DFT results

Compound  System  Theory  Remark  Result
tetragonal (P42/nmc) ZrO2 with La on 18.8% of the cation sites and compensating vacancies on 4.69% of the O sites  stress-free, one quasi-random Zr26La6O61 cell  DFT-LDA  the same calculation in r2SCAN+rVV10 missed its lab check; the tetragonal cell is distorted, and is tetragonal only on average; nearer to cubic than to tetragonal  energy relative to the m-phase -117.5 meV per formula unit
hexagonal lanthana  vacancy–hydrogen defect pair (V$_{O}$–H$_{i}$), charge -2, spin 3/2, on the O site with 4 La at a mean 2.39 Å, about C3v symmetry, nucleus: H with 4 La at 2.33 to 2.44 Å, part of the defect, 3.63 Å from the atom with the most spin  HSE  the ground state is unsure  smallest-magnitude principal value of the ¹H hyperfine tensor -2.42 MHz; ¹H hyperfine parameter A$_{2}$ (principal values ordered by magnitude) -8.02 MHz; strongest principal component of the ¹H hyperfine interaction -8.02 MHz